DFT results

## BaZnTeO5 [C2/c]
hybrid DFT (HSE06) results
theoretical E_gap: 3.3 eV